formula, system, method, remark, result
wurtzite InN, "C at an interstitial site, with the pure elements as reservoirs", rev-vdW-DF2 with HSE06 band edges, an unsure finite-size correction; a lower state may be missing; not checked against measurements, energy of defect formation with the Fermi level at the gap centre 0.88 eV; preferred defect charge q with the electron chemical potential at mid-gap 4 e
amorphous 2:1:1 indium-gallium-zinc oxide, "O atom (bonded to 1 In, 2 Ga and 1 Zn; 3.93 Å from the defect) at interstitial H (charge -1; as a hydroxyl; nearest metals Ga at 2.4 Å, In at 2.7 Å, In at 2.9 Å, Zn at 2.9 Å and In at 3.1 Å)", r2SCAN meta-GGA, "such values missed their lab check; a learned potential made the glass; the structure isn't a minimum in HSE06; it may ionize in a larger cell; metals trap two of the electrons, and in HSE06 such forms are almost never as stable as charge +1; includes a lasting rearrangement of the glass; the sign means little, as η is near 1", ¹⁷O NMR quadrupolar coupling parameter C_Q -4.28 MHz; quadrupolar asymmetry parameter ηQ 0.91